the reaction Ru(EtCp)(dmpd)* → Ru(cyclo[C(CH2CH2)CHCHCHCH])(dmpd)* + H* on Ru(10-11), dmpd: 2,4-dimethylpentadienyl
functional: RPBE//rev-vdW-DF2
transition-state energy relative to the gas-phase reactant: 2.04 eV

HCN* dissociation to CN* and H* on the Al/Ni-terminated NiAl(110) surface at a preadsorbed Al(CH3) coverage of 7.5 nm⁻², in-plane cell area 0.94 nm²
functional: rev-vdW-DF2
remark: this method missed its lab check on clean surfaces' barriers; the barrier may be too high, as the path starts above the reactants' lowest state; the saddle has no imaginary mode on a rigid slab; the layer rearranges into a higher form than its reference, and a lower one may exist
transition-state energy relative to the gas-phase reactant: 1.52 eV
transition-state energy relative to that on the clean surface, both referenced to the gas phase: 1.72 eV

the reaction Al(CH3)2Br* → Al(CH3)2* + Br* on Mo(110)
functional: optB88-vdW//rev-vdW-DF2
remark: the same calculation in rev-vdW-DF2 missed its lab check; an earlier saddle may be higher; a reactant or product has no intact minimum
transition-state energy relative to the gas-phase reactant: -2.37 eV

elementary step Rh(CH2CHCH2)3* → Rh(CH2CHCH2)2* + CH2CHCH2* over Rh(111) in the presence of 3.8 preadsorbed NH species per nm², in-plane cell area 1.57 nm²
functional: r²SCAN+rVV10//rev-vdW-DF2
remark: the same calculation in rev-vdW-DF2 missed its lab check on clean surfaces' barriers; any barrier to entering the layer is left out; only an estimate, as no saddle converged; the slab's lower magnetic state isn't used
transition-state energy relative to the gas-phase reactant: -0.87 eV

the reaction Ti(N(CH3)2)4* → Ti(CH3NCH2)(N(CH3)2)3* + H* on Si-terminated C54-TiSi2(111) precovered with 17.6 Ti per nm², 1.82 nm² cell
functional: rev-vdW-DF2
remark: this method missed its lab check on clean surfaces' barriers; the barrier may be too high, as the path starts above the reactants' lowest state; the program warned about an electronic state
transition-state energy relative to the gas-phase reactant: -2.86 eV

HCHO* → HCO* + H* on Ir(111) at a MeCp precoverage of 1.9 nm⁻², in-plane cell area 1.61 nm²
functional: optB88-vdW//rev-vdW-DF2
remark: the same calculation in rev-vdW-DF2 missed its lab check on clean surfaces' barriers; any barrier to entering the layer is left out; the saddle is mainly another motion than the bond's breaking
transition-state energy relative to the gas-phase reactant: -0.81 eV

surface dissociation step SiClI3* + * → SiClI2* + I* on Co/Si-terminated CoSi(100)
functional: r²SCAN+rVV10//rev-vdW-DF2
remark: the same calculation in rev-vdW-DF2 missed its lab check; the slab's lower magnetic state isn't used
transition-state energy relative to the gas-phase reactant: -3.03 eV

the reaction Ni(CO)4* → Ni(CO)3* + CO* on Ni/Si-terminated NiSi(111)
functional: RPBE//rev-vdW-DF2
transition-state energy relative to the gas-phase reactant: 0.71 eV

surface reaction SiCl3OH(ad) → SiCl3(ad) + OH(ad) on Si-terminated MoSi2(10-11) (hexagonal phase)
functional: RPBE//rev-vdW-DF2
transition-state energy relative to the gas-phase reactant: 1.07 eV

the reaction Al(CH3)2Cl* → Al(CH3)Cl* + CH3* on Al-terminated θ-CuAl2(001) precovered with 21.9 Cu per nm², 1.46 nm² cell
functional: rev-vdW-DF2
remark: this method missed its lab check on clean surfaces' barriers; the layer has a lower arrangement that the search missed; the barrier may be too high, as the path starts above the reactants' lowest state; the surface itself rearranges; counts from the reactant's rearranged layer; the top may be too high, as its layer is in a higher form than the reactant's; the layer is metastable
transition-state energy relative to the gas-phase reactant: -0.97 eV
transition-state energy relative to that on the clean surface, both referenced to the gas phase: 0.01 eV

decomposition Si2H6* → SiH3SiH2* + H* over Si-terminated IrSi(011), indexed with b < a < c
functional: RPBE//rev-vdW-DF2
remark: it probably has a faster way to split
transition-state energy relative to the gas-phase reactant: 0.64 eV